Within r2SCAN+rVV10 with HSE06 band edges, the 2D heterostructure MoSeS/BiTeCl (remark: this method failed a lab check: barrier for holes) is found to have a hole barrier from the lower sheet into the upper of -0.847 eV.

Within r2SCAN+rVV10 with HSE06 band edges, the 2D heterostructure BiTeCl/WSe2 (remark: unreliable, as it has next to no gap; this method failed a lab check: barrier for holes) is found to have a hole barrier from the lower sheet into the upper of 1.885 eV.

Within r2SCAN+rVV10 with HSE06 band edges, ZrSe2 on PdSe2 (remark: this method failed a lab check: barrier for holes) is found to have a hole barrier from the lower sheet into the upper of 0.000 eV.

the 2D heterostructure GaSe/BiITe was studied in r2SCAN+rVV10 with HSE06 band edges (remark: this method failed a lab check: barrier for holes), where its hole barrier from the lower sheet into the upper equals 0.627 eV.

the 2D heterostructure WTeSe/BiTeCl was studied in r2SCAN+rVV10 with HSE06 band edges (remark: unreliable, as it has next to no gap; this method failed a lab check: barrier for holes), where its hole barrier from the lower sheet into the upper equals -1.720 eV.

Within r2SCAN+rVV10 with HSE06 band edges, the 2D heterostructure BiOI/HfNI (remark: unreliable, as it has next to no gap; this method failed a lab check: barrier for holes) is found to have a hole barrier from the lower sheet into the upper of 1.553 eV.

the 2D heterostructure GeI2/BiTeBr was studied in r2SCAN+rVV10 with HSE06 band edges (remark: this method failed a lab check: barrier for holes), where its hole barrier from the lower sheet into the upper equals -0.657 eV.

Within r2SCAN+rVV10 with HSE06 band edges, the 2D heterostructure MoSi2N4/BiTeCl (remark: unreliable, as it has next to no gap; this method failed a lab check: barrier for holes) is found to have a hole barrier from the lower sheet into the upper of -1.247 eV.